First-principles data

With rev-vdW-DF2, we obtain for Al(CH$_{3}$)$_{2}$F(a) → Al(CH$_{3}$)F(a) + CH$_{3}$(a), RuAl(110), Al/Ru termination a d$_{TS}$(Al-C), breaking bond of 2.32 Å, a ν$_{imag}$ of the transition state (magnitude, slab frozen) of 60 cm^-1, a net adsorbate charge at the transition state from Bader analysis of 0.04 e and a ZPE correction to the forward barrier of -0.01 eV.